DFT results

Q: What does DFT-r2SCAN give for a (20-1)-oriented surface of Mg2C3 (dimagnesium tricarbide) (C2/m, No. 12) (terminated by C over Mg, C and Mg)?
A: The tensile surface stress averaged over directions is 1.7 N/m.

Q: What does r²SCAN with HSE06 band edges give for La vacancy in La2Ti2O7 (P21) (site 2a at 0.23 0.59 0.4) (remark: further charges may be stable)?
A: The unpaired electrons (charge +3) is 0.00, the unpaired electrons (charge +2) is 1, the unpaired electrons (charge +1) is 0.00, the unpaired electrons (charge -1) is 0.00 and the unpaired electrons (charge -3) is 0.00.